| Formula | System | Theory | Remark | Log10 of the uptake rate on oxidised Mo over that on HfO2 (150 °C) | Log10 of the uptake rate on oxidised Mo over that on HfO2 (250 °C) | Log10 of the uptake rate on oxidised Mo over that on HfO2 (350 °C) |
|---|---|---|---|---|---|---|
| amorphous MoO3 with 4.1 OH per nm² (a model of molybdenum's native oxide) versus amorphous HfO2 with 6.7 OH per nm² | initial uptake of tetrakis(tert-butoxo)hafnium with no inhibitor, precursor at 10 Pa | transition-state theory on optB88-vdW//r²SCAN+rVV10 (no better than guessing on published processes) | r2SCAN+rVV10 missed its lab check on sticking probabilities; first steps on ideal surfaces, not a film's selectivity; one patch of a glass that a learned potential made; this approach missed its lab check on selectivity; uptake on oxidised Mo may be too high | 0.0 | 0.0 | 0.0 |